| Crystal | Symmetry | Case | Theory | Result |
|---|---|---|---|---|
| TaNb5Mo6 | Immm, no. 71 | - | PBEsol | density of electronic states g(E) within roughly 0.4 eV on either side of the Fermi level 0.685 states/eV per atom; arithmetic mean of the Voigt and Reuss shear moduli 88.40 GPa; E_VRH 235.7 GPa; Voigt-Reuss-Hill Poisson ratio ν_VRH 0.333; polycrystalline longitudinal elastic wave velocity vl 5.838 km s⁻¹; transverse sound velocity vt of the polycrystalline aggregate 2.920 km s⁻¹ |
| YRhPt | C2/m | Ni substituting for Rh, 1 in 12 | PBEsol | density of electronic states g(E) within roughly 0.4 eV on either side of the Fermi level 0.745 states/eV per atom |